Computed values

AlInP2 in P-4m2, substitutional K on the Al site (K_Al)
functional: DD-RSH-CAM
closest potassium–phosphorus distance, charge state +1: 2.96 angstrom
off-center displacement of K (charge state +1): 0.68 angstrom
closest potassium–phosphorus distance, charge state 0: 2.86 angstrom
off-center displacement of K (charge state 0): 0.77 angstrom
closest potassium–phosphorus distance, charge state -1: 2.82 angstrom
off-center displacement of K (charge state -1): 0.61 angstrom